Simulation summary

1. NaTlZnI4 (P21/m): r²SCAN+rVV10 theoretical direct band gap with SOC 2.83 eV
2. tetragonal Co4Pt5 (No. 139): r²SCAN Fermi-level DOS projected onto Co 3d orbitals (per eV per Co atom) 0.83, Fermi-level DOS projected onto Pt 5d orbitals (per eV per Pt atom) 0.47
3. double perovskite Ca2GaTaO6: r²SCAN bulk-to-shear modulus ratio 1.90, v_l 7.13 km s⁻¹, transverse elastic wave velocity v_t 3.97 km s⁻¹, average speed of sound 4.42 km s⁻¹, characteristic Debye temperature Θ 583 K, minimal lattice thermal conductivity (k_min) 1.6 W/(m K)
4. monoclinic Mg16AuAl12 (No. 8): r²SCAN theoretical bandgap 0.00 eV
5. hexagonal K3GdSi2O7 (No. 193): r²SCAN average Bader charge of K 0.86 e, average Bader charge of Gd 2.22 e, average Bader charge of Si 3.31 e, average Bader charge of O -1.63 e
6. triclinic Tl4PdP2S8 (No. 2): r²SCAN+rVV10 theoretical min. direct gap 1.68 eV, theoretical band gap in the presence of spin-orbit coupling 1.53 eV
7. Sc3Cu2Zn (P-3m1): r²SCAN small-sphere absorption in water over the 400–700 nm range 22 μm²/μm³, small-sphere absorption in water over the 700–1350 nm range 11 μm²/μm³
8. tetragonal LuCu2O4 (No. 88): HSE theoretical min. direct gap 1.89 eV
9. tetragonal SrAg6Sb2 (No. 123): r²SCAN formation energy from the elements -0.24 eV/atom
10. orthorhombic Sm3Ru (No. 62): r²SCAN bare plasma frequency ω_pl 1.81 eV, root-mean-square Fermi velocity 2.17 ×10⁵ m/s, λ × ρ_0 35.4 ×10⁻¹⁶ Ω m², minimum unscreened plasma frequency 1.70 eV, ħω_p (max) 1.95 eV, resistivity × MFP along the best axis 32.3 ×10⁻¹⁶ Ω m²
11. orthorhombic In2GaI3 (No. 71): r²SCAN+rVV10 I 5p electron count per atom (filled states) 5.2, iodine 5p band centre (filled states only, valence band top at zero) -3.00 eV
12. trigonal ordered Ta0.25Nb0.75V2 (No. 156): r²SCAN density of states at the Fermi energy including spin-orbit interaction 0.85 per eV per atom, cohesive energy E_c including the spin-orbit interaction 5.38 eV/atom
13. rhombohedral PbMn(SeO4)2 (No. 155): r²SCAN+U average Bader charge of Pb 1.54 e, average Bader charge of Mn 1.64 e, average Bader charge of Se 2.94 e, average Bader charge of O -1.13 e
14. monoclinic VPd2Pt3 (No. 11): r²SCAN bare plasma frequency ω_pl 3.09 eV, root-mean-square Fermi velocity 2.49 ×10⁵ m/s, λ × ρ_0 14.0 ×10⁻¹⁶ Ω m², minimum unscreened plasma frequency 2.48 eV, ħω_p (max) 3.44 eV, resistivity × MFP along the best axis 11.6 ×10⁻¹⁶ Ω m²
15. hexagonal ScPtGe (No. 186): r²SCAN atomic volume 17.5 A^3/atom
16. orthorhombic SrCaCuSe3 (No. 63): r²SCAN+rVV10 imaginary part of the dielectric constant due to interband transitions at 3 eV 0.55, imaginary part of the dielectric constant due to interband transitions at 5 eV 6.9
17. Ba2Pt6GeB (R-3m): r²SCAN atomic volume 19.4 A^3/atom
18. orthorhombic Fe3Pd4Pt (No. 51): r²SCAN DOS at E_F 0.43 per eV per atom
19. rhombohedral Mo3N2 (No. 167): r²SCAN unscreened Drude ħω_p 4.28 eV, lowest unscreened intraband plasma energy over electric-field directions 3.73 eV, energy of the lowest plasmon mode 15.21 eV, fraction of incident sunlight absorbed by an opaque specimen 38 %, T_lum (film thickness 10 nm) 17 %, spectral width of the hyperbolic regime 0.00 eV
20. rhombohedral Sc3ZrNi4 (No. 166): r²SCAN CIELAB lightness 68, CIELAB a* (+ red, − green) 0.00, b* value -3, colour coordinate C* (CIELAB) 3
21. trigonal Ho2O3 (No. 164): r²SCAN shortest Ho–O distance 2.18 Å
22. tetragonal MgP2 (No. 96): r²SCAN bulk modulus K 58 GPa
23. triclinic C11H17N5O (No. 2): r²SCAN+SOC valence-band spin splitting 0.00 meV, valence-band spin-splitting constant 0.00 eV Å, spin splitting Δ_CB 0.00 meV, k-linear conduction-band spin-splitting coefficient 0.00 eV Å
24. orthorhombic TaNbZn (No. 67): r²SCAN reflectance at a wavelength of 450 nm 52 %, reflectance at a wavelength of 550 nm 59 %, reflectance at a wavelength of 633 nm 62 %, reflectance at a wavelength of 650 nm 62 %